Formula, Space group, Case, Functional, Median speed of the phonons responsible for heat conduction along the easiest heat-flow direction [km s⁻¹], "Median τ_ph (heat carriers, highest-κ direction) [ps]"
NbS2F2, "P-1, no. 2", 600 K, r2SCAN+rVV10, 3.6, 7.2